Computed values

Within DFT-r2SCAN, SrBiTaO6 in P-31c is found to have a bulk-to-shear modulus ratio of 2.29, a longitudinal sound velocity vL of 4.53 km s⁻¹, a sound velocity vT (shear mode) of 2.38 km s⁻¹, a mean sound velocity vm of 2.66 km s⁻¹, a T_Debye of 319 K and a minimum lattice thermal conductivity κ_min of 0.84 W/mK.